DFT results

one N atom replacing one O atom in a-InGaZnO4 at a reduced density of 5.24 g/cm³, where the host O had one 1.87 Å bond to Ga and two bonds to In of 2.11 and 2.15 Å by HSE06 (relaxed in HSE06) (remark: a learned potential made the glass; not checked against measurements, and a related check on crystals missed; one site in one model) → E_CBM - E(0/+) 1.02 eV, E_CBM - E(-/0) 1.40 eV, E(-/+) - E_VBM 1.42 eV, E(0/+) - E_VBM 1.61 eV, E(-/0) - E_VBM 1.23 eV